DFT results

Q: What does PW91 give for MgFe3Se4 (P-4m2, tetragonal) (spins ferromagnetic) (remark: doubtful: it includes the strain energy of another functional's geometry)?
A: The formation energy is -0.32 eV/atom.

Task: estimate the DFT (PBE) result for TiRhAl2 (I4/mmm, tetragonal) (on the lattice of TiCoAl2).
Answer: magnetic moment 0.32 μB/atom

Task: estimate the MACE-MPA-0 (machine-learned potential) result for NbTi3O8 (Pmm2, orthorhombic) (-2.4% biaxial strain in the (010) plane).
Answer: energy relative to the unstrained cell 10.17 meV/atom and mean in-plane stress, positive in tension -3.828 GPa

Q: What does DFT (PBEsol) give for Sn2SiGeO8 (Pmmm, orthorhombic) (+0.5% biaxial strain in the (001) plane)?
A: The electron effective mass is 0.21 m_e.

Task: estimate the TPSS result for HfZrSn2O8 (P2, monoclinic).
Answer: theoretical smallest direct gap 3.297 eV

Task: estimate the DFT (PBEsol) result for La2TaNbO8 (P2, monoclinic) (-1% uniaxial strain along [001]).
Answer: theoretical band gap 3.49 eV

Q: What does HSE06 hybrid DFT give for a sheet of Sc3In2GaSe6Te3 (remark: doubtful: the step to a band edge, which was taken from another method's bands, may not hold here)?
A: The theoretical smallest direct gap is 0.639 eV.

Q: What does revPBE give for CoZn (P-6m2, hexagonal) (+2.25% biaxial strain in the (0001) plane)?
A: The volume is 12.8 Å³/atom.

Q: What does DFT-LDA give for Cd2SSe (P3m1, trigonal) (+1.5% uniaxial strain along [0001])?
A: The volume is 25.8 Å³/atom.

Q: What does WC give for Sr2ScNbO6 (Amm2, orthorhombic) (+3% biaxial strain in the (010) plane)?
A: The theoretical smallest direct gap is 1.653 eV.

Q: What does DFT (PBEsol) give for GeSiO4 (Cmmm, orthorhombic) (-1% biaxial strain in the (001) plane)?
A: The volume is 8.5 Å³/atom.

Q: What does r²SCAN+rVV10 give for WMoS2Se2 (P3m1, trigonal) (-1% biaxial strain in the (0001) plane) (remark: without LO-TO splitting)?
A: The highest zone-center phonon is 448 cm-1.